DFT results

formula; symmetry; case; theory; electron affinity [eV]; measured
vacancy-ordered double perovskite rubidium hexabromostannate(IV); Fm-3m; (111) surface plane, 6.1 Å film; PW91; 4.59; -
monoclinic KSbO2 (001); C2/c; 6.9 Å film; HSE06; 2.28; -
monoclinic BaSnS2 (010); P2_1/c; 12.5 Å film; r2SCAN; 1.72; -
t-hafnium(IV) oxide (100); -; 5.4 Å film; revPBE; 2.14; HfO2 (phase not stated): electron affinity = 2.7 eV
monoclinic Ge2SSe; P2_1/m; 2D slab, 1 layer; rev-vdW-DF2; 3.48; -
trigonal In2AsSb (11-20); P3m1; 4.5 Å film; HSE06; 3.35; -
PbCl2-type strontium difluoride (001); -; 11.1 Å film; PBE0@PBE; 0.62; -
tellurium-I (0001); -; 6.0 Å film; HSE03; 4.77; Te (P3121): electron affinity = 4.6 eV
orthorhombic TaIrSi2 (100); Pmn2_1; 4.1 Å film; PBE; 4.58; -
orthorhombic Zn3SSe2 (100); Cmc2_1; 5.9 Å film; r2SCAN; 3.38; -
rhombohedral Zn2STe (11-20); R3m; 6.1 Å film; PBE; 3.56; -
trigonal Ga2AlAs3 (11-20); P3m1; 8.0 Å film; r2SCAN; 4.00; -
HfTiO4; P21212; (010) surface, 10.2 Å film; PBEsol; 3.86; -
trigonal Al3P2As (11-20); P3m1; 9.8 Å film; PBE+D3(BJ); 4.64; -
tetragonal CdSiBi2 (110); I-42d; 11.5 Å film; r²SCAN+D4; 4.14; -
rutile GeO2; P42/mnm; (001) surface, 7.2 Å film; revTPSS; 6.12; -